polar Pca2₁ ZrO2 containing Al on 12.5% of cation sites together with compensating O-site vacancies on 3.12% of O sites, zero stress, single Zr28Al4O62 SQS, homogeneous polarization switching via Pbcm, O ions crossing the cation planes by LDA (remark: the same calculation in r2SCAN+rVV10 missed its lab check; the polar phase is strongly distorted; real films switch at far lower fields) -> E_c (intrinsic, max. path slope, forward) 18.8 MV/cm, backward-switching intrinsic E_c, from the steepest gradient of the energy–polarization path 14.8 MV/cm
Pca2₁ ZrO2 with Gd on 6.25% and Nb on 6.25% of the cation sites, σ = 0, one Zr28Gd2Nb2O64 SQS supercell, coherent polarization reversal with polar/spacer layer exchange by r2SCAN+rVV10 (remark: this method missed its lab check; real films switch at far lower fields) -> E_c (intrinsic, max. path slope, forward) 7.8 MV/cm, backward-switching intrinsic E_c, from the steepest gradient of the energy–polarization path 9.3 MV/cm
wurtzite AlN with 16.7% La on the cation sublattice, Al40La8N48 SQS (one configuration), (0001) film strained biaxially by +1%, homogeneous +P to -P or reverse switching through the layered hexagonal structure by r2SCAN (remark: the same calculation in r2SCAN+rVV10 missed its lab check; real films switch at far lower fields) -> E_c (intrinsic, max. path slope, forward) 36.4 MV/cm, backward-switching intrinsic E_c, from the steepest gradient of the energy–polarization path 34.7 MV/cm
polar Pca2₁ ZrO2 containing Pb on 6.25% of cation sites together with compensating O-site vacancies on 3.12% of O sites, zero stress, single Zr30Pb2O62 SQS, homogeneous polarization switching via Pbcm, O ions crossing the cation planes by LDA (remark: the same calculation in r2SCAN+rVV10 missed its lab check; real films switch at far lower fields) -> E_c (intrinsic, max. path slope, forward) 13.5 MV/cm, backward-switching intrinsic E_c, from the steepest gradient of the energy–polarization path 13.6 MV/cm
polar orthorhombic (Pca21) ZrO2 with Te on 3.12% of the cation sites, stress-free, one quasi-random Zr31TeO64 cell, uniform polarization reversal with oxygen crossing the cation planes, through Pbcm by LDA (remark: the same calculation in r2SCAN+rVV10 missed its lab check; real films switch at far lower fields) -> E_c (intrinsic, max. path slope, forward) 15.0 MV/cm, backward-switching intrinsic E_c, from the steepest gradient of the energy–polarization path 14.8 MV/cm
polar orthorhombic (Pca21) Hf0.5Zr0.5O2, (001) layer under equibiaxial strain of -2%, one Hf16Zr16O64 special quasi-random cell, domain-wall-free switching through Pbcm with oxygen displaced across the cation layers by r2SCAN (remark: the same calculation in r2SCAN+rVV10 missed its lab check; real films switch at far lower fields) -> E_c (intrinsic, max. path slope, forward) 16.4 MV/cm, backward-switching intrinsic E_c, from the steepest gradient of the energy–polarization path 16.4 MV/cm
wurtzite AlN with In on 25% of the cation sites, with the dopants filling adjacent basal planes in turn, stress-free, Al36In12N48 cell, uniform polarization reversal through the layered hexagonal structure by PBEsol (remark: the same calculation in r2SCAN+rVV10 missed its lab check; real films switch at far lower fields) -> E_c (intrinsic, max. path slope, forward) 35.9 MV/cm, backward-switching intrinsic E_c, from the steepest gradient of the energy–polarization path 35.9 MV/cm
polar Pca2₁ ZrO2 containing Sc on 6.25% of cation sites together with compensating O-site vacancies on 1.56% of O sites, (001)-oriented film at -3% epitaxial strain, biaxial, one Zr30Sc2O63 special quasirandom structure, uniform switching in which polar layers become spacers and vice versa by r2SCAN+rVV10 (remark: this method missed its lab check; real films switch at far lower fields) -> E_c (intrinsic, max. path slope, forward) 10.8 MV/cm, backward-switching intrinsic E_c, from the steepest gradient of the energy–polarization path 8.8 MV/cm